When the reaction Hf(NMe2)4 → C8H23HfN4* + H* (by C-H scission; Hf(NMe2)4 = tetrakis(dimethylamido)hafnium) at a full inhibitor layer of methanethiol (bound by MeSH → CH3S* + ½ H2; 8.1 per nm²), less one molecule per cell, on bare W(110) (1.48 nm² cell, gas at 10 Pa) is calculated with transition-state theory on r²SCAN+rVV10 (remark: not checked against measurements; an unconfirmed saddle; the reference layer relaxed to a lower form; with estimated vibrations), the Arrhenius activation energy of the reaction from the adsorbed state (250 °C) is 2.46 eV, the log10 of the prefactor of the reaction from the adsorbed state in s⁻¹ (250 °C) is 8.5, the log10 of the rate constant of the reaction from the adsorbed state in s⁻¹ (250 °C) is -15.1 and the log10 of the reaction probability per collision (250 °C) is -27.4. When a freestanding (112) thin film (t = 0.23 nm) of Al3Ti (titanium trialuminide) (space group I4/mmm) (D022 structure, 1 atomic layer, 300 K, current along [1-10]) is calculated with PBEsol on rescaled r²SCAN geometries (remark: not checked against measurements), the ballistic conductance per width (Fermi level shifted by -0.2 eV) is 3.57 G₀/nm, the ballistic conductance per width (Fermi level shifted by -0.1 eV) is 3.01 G₀/nm, the ballistic conductance per width (Fermi level shifted by +0.1 eV) is 3.18 G₀/nm and the ballistic conductance per width (Fermi level shifted by +0.2 eV) is 3.54 G₀/nm. When InAs:Cd (F-43m, N_Cd = 6.6×10²⁰ cm⁻³, 3.7% of In sites) (periodic doping, neutral charge state, lattice vectors held at pristine r2SCAN+rVV10 values, SOC off) is calculated with TASK on r²SCAN geometries (remark: not checked against measurements), the Fermi level below the valence band edge (undoped host with as many holes in rigid bands) is 0.210 eV and the density of states at the Fermi level (undoped host with as many holes in rigid bands) is 4.9e+21 per eV per cm³. We ran a collision-limit estimate on ωB97M(2)//PBE0-D3(BJ) on the gas-phase reaction Cu(hfac)2(SMe2) → Cu(hfac)2 + Me2S (hfac: hexafluoroacetylacetonato) (remark: not checked against measurements) and found that its log10 of an upper bound on the high-pressure rate constant in s⁻¹ (200 °C) is 11.7 and its log10 of an upper bound on the high-pressure rate constant in s⁻¹ (300 °C) is 12.8. We ran RPBE//PBE0-D3(BJ) on the gas-phase reaction cod → cyclo[CCCH2CH2CHCHCH2CH2] + H2 (cod: 1,5-cyclooctadiene) (remark: not checked against measurements) and found that its reaction enthalpy at 298 K is 181.1 kJ/mol. We ran rev-vdW-DF2 on the surface step HCl* + O* → OH* + Cl* over Si-terminated CoSi2(111) (remark: not checked against measurements) and found that its reaction energy (each species adsorbed separately) is -1.29 eV. When the gas-phase reaction RuCp2 → RuCp + Cp is calculated with CCSD(T)//PBE0-D3(BJ) (remark: not checked against measurements), the bond dissociation enthalpy at 298 K is 612.6 kJ/mol. When H interstitial in amorphous In-Ga-Zn-O (In:Ga:Zn = 1:1:4) (structure 6, 156 atoms per cell) is calculated with DD-PBE0 + transition-state theory with r²SCAN prefactors (remark: a learned potential made the glass; the activation energy is too high, to judge by measurements), the activation energy of the defect's diffusivity (charge +1, 100 to 400 °C) is 1.23 eV and the log10 of the diffusivity's Arrhenius prefactor in cm²/s (charge +1, 100 to 400 °C) is -0.8. When LiCaGe2 (space group Pnma) (DFT-r2SCAN optimised structure, b_0 < a_0 < c_0) is calculated with LAK, the ballistic conductance per area (across the (111) plane) is 0.318 ×10¹⁵ S/m². When the band of the antisymmetric deformation of GeH3 bonded to Ge (2 modes per cell) at the reacting site after the step GeH4(g) → GeH3* + H* (at neighbouring atoms of two dimers in one row (bare Si and bare Ge)) on clean Si(001)-2×1 (2.4 nm² cell) is calculated with PBEsol (remark: the product may have lower forms), the harmonic wavenumber (intensity-weighted mean) is 841 cm-1. When an O atom (bonded to 1 In, 1 Ga and 2 Zn; 3.95 Å from the defect) at interstitial H (charge -1; as a hydroxyl; nearest metals In at 2.5 Å, In at 2.6 Å, Zn at 2.6 Å, Zn at 2.8 Å and In at 2.9 Å) in amorphous In-Ga-Zn-O (In:Ga:Zn = 1:1:2) is calculated with LAK on r²SCAN geometries (remark: such values missed their lab check; a learned potential made the glass; metals trap two of the electrons, and in HSE06 such forms are almost never as stable as charge +1), the quadrupole coupling C_Q of ¹⁷O is 2.63 MHz. We ran RPBE//rev-vdW-DF2 on the (100) surface of Mo5Si3 (pentamolybdenum trisilicide) (space group I4/mcm) (outer planes as cut: Mo2Si2/Mo2/Si2/Mo2 at depths of 0.0/0.7/1.6/2.2 Å, axes: 9.7 × 9.7 × 4.9 Å) (remark: not checked against measurements) and found that its work function is 4.64 eV. When the gas-phase silylation reaction Ta(N(CH3)2)5 + SiH4 → Ta(N(CH3)2)4(SiH3) + HN(CH3)2 is calculated with transition-state theory with Eckart tunneling on PBE0-D3(BJ)//ωB97X-D3(BJ) (remark: not checked against measurements), the log10 of the rate constant in cm³ molecule⁻¹ s⁻¹ (100 °C, high-pressure limit) is -28.5, the log10 of the rate constant in cm³ molecule⁻¹ s⁻¹ (200 °C, high-pressure limit) is -25.5, the log10 of the rate constant in cm³ molecule⁻¹ s⁻¹ (300 °C, high-pressure limit) is -23.4 and the log10 of the rate constant in cm³ molecule⁻¹ s⁻¹ (400 °C, high-pressure limit) is -21.9. We ran r²SCAN on the oxygen vacancy neighboring fluorine on the oxygen site (VO–FO) in m-hafnium(IV) oxide (on O bonded to 4 Hf at 2.20 Å on average and O bonded to 3 Hf at 2.08 Å on average, magnetization 0 μB per cell at charge +1 and 1 μB per cell at charge 0) (remark: from an extrapolated curve; such values missed their lab check) and found that its relaxation energy (charge 0, from the geometry of charge +1) is 0.67 eV and its Huang Rhys factor (charge 0, from the geometry of charge +1) is 18. We ran r²SCAN+rVV10//rev-vdW-DF2 on Co(0001) with adsorbed AlH2(N(CH3)3) (remark: the same calculation in rev-vdW-DF2 missed its lab check) and found that its formation energy (against Al(s), CH4(g), NH3(g) and H2(g)) is 0.37 eV. We ran LAK on LaIr3Ge2 (space group P6/mmm) (r²SCAN geometry) and found that its product ρλ of resistivity and mean free path (constant mean free path, along a) is 38.1 ×10⁻¹⁶ Ω m², its product ρλ of resistivity and mean free path (constant mean free path, along c) is 7.78 ×10⁻¹⁶ Ω m² and its product ρλ of resistivity and mean free path (constant mean free path, from the conductivity's mean over directions) is 16.6 ×10⁻¹⁶ Ω m².